DFT results

## C6H24I2N4O2 (space group P21/c, monoclinic)
r2SCAN+rVV10 results
formation energy: -0.4 eV/atom

## TaNb4Ga3 (space group I4/mcm)
DFT (r2SCAN) results
formation energy: -0.4 eV/atom

## Mg2Cu2Au3 (space group Cmmm, orthorhombic)
DFT (r2SCAN) results
formation energy: -0.3 eV/atom

## Ca8PdPt5 (space group I-4, tetragonal)
DFT (r2SCAN) results
formation energy: -0.8 eV/atom

## Y6RhSe3S2 (space group C2/m, monoclinic)
DFT (r2SCAN) results
formation energy: -1.9 eV/atom

## Fe2Pt2Cu (space group C2/m, monoclinic)
DFT (r2SCAN) results
formation energy: -0.2 eV/atom

## NaLi3(NO3)4 (space group R32, rhombohedral)
DFT (r2SCAN) results
formation energy: -1.0 eV/atom

## Rb4SiO4 (space group P-1)
DFT (r2SCAN) results
formation energy: -2.1 eV/atom

## Mn4FeC2 (space group C2, monoclinic)
DFT (r2SCAN) results
formation energy: 0.0 eV/atom

## Li2CeSnS4 (space group P2/m, monoclinic)
DFT (r2SCAN) results
formation energy: -1.4 eV/atom

## Ti2FeNiPd2Al2 (space group P-4m2, tetragonal)
DFT (r2SCAN) results
formation energy: -0.6 eV/atom

## TiMnRu2 (space group P4/mmm)
DFT (r2SCAN) results
formation energy: -0.5 eV/atom